Calculated properties

Ti3CrGe4 in R-3m by SCAN+rVV10 → electronic density of states near the Fermi level (within about 0.2 eV) 0.378 states/eV per atom, electron spin polarization in an energy window around E<sub>F</sub> 14.14 %, largest local magnetic moment (spin contribution) 2.813 μ_B
Zr7Mo in I4/mmm by r²SCAN → electronic density of states near the Fermi level (within about 0.2 eV) 1.480 states/eV per atom
MnCdS<sub>2</sub> in P-4m2 by r²SCAN+rVV10 (remark: not the ground state; doubtful) → m<sub>h</sub>* (harmonic average over directions) 0.828 mₑ
Ba<sub>2</sub>PtNi<sub>3</sub> in R-3m, -2% [0001] uniaxial strain by HSE06 → calculated E<sub>gap</sub> 0.00 eV
Nb5Se4 in I4/m by GGA-PBEsol → E<sub>form</sub> -0.77 eV atom⁻¹
KGaSiS<sub>4</sub> in I-4, I-4 ordered phase, 33% dissimilar pairs by GGA-PBEsol → calculated E<sub>gap</sub> 2.52 eV
Ni2CuIn5 in Imm2 by rev-vdW-DF2 (remark: doubtful: it includes the strain energy of another functional's geometry) → E<sub>form</sub> 0.03 eV atom⁻¹
Ga<sub>2</sub>Al<sub>2</sub>NP<sub>3</sub> in Cm, (100) biaxial strain, ε = +2% by GGA-PBEsol (remark: doubtful) → electron effective mass 0.19 mₑ
CdZn<sub>3</sub>SSe<sub>3</sub> in Cm by r²SCAN → m<sub>h</sub>* (harmonic average over directions) 0.324 mₑ
Ga<sub>2</sub>Al<sub>4</sub>P<sub>3</sub>Sb<sub>3</sub> in P-4m2, P-4m2 ordered phase, 22% dissimilar pairs by r²SCAN → E<sub>form</sub> -0.38 eV atom⁻¹
Cu<sub>4</sub>Al<sub>2</sub>InBS<sub>8</sub> in C2, (001) biaxial strain, ε = +0.5% by PET-OMAD-S (machine-learned potential) → strain energy per atom 0.399 meV per atom, average in-plane stress (tensile positive) 0.737 GPa
Na3CrCl6 in P-31c by r²SCAN → volume per atom 24.1 Å³/atom